Simulation summary

[DD-PBE0 on HSE06 geometries] 4H-SiC [P63mc], P on C's site next to a vacancy of C, 4H polytype, charge +2, spin 1/2, on the quasi-cubic site of C and the quasi-cubic site of C, about C1 symmetry, nucleus: P with 4 Si at 2.16 to 2.21 Å, part of the defect, 3.56 Å from the atom with the most spin: N↑ − N↓ in the atom's Voronoi cell = 0.006 electrons
[DD-PBE0 on HSE06 geometries] diamond cubic Si, nearest-neighbor Mn_i–B_Si pair, charge +1, spin 5/2, about C3v symmetry, nucleus: Mn with 1 B at 2.21 Å and 9 Si at 2.48 to 2.82 Å, part of the defect and with the most spin: N↑ − N↓ in the atom's Voronoi cell = 3.765 electrons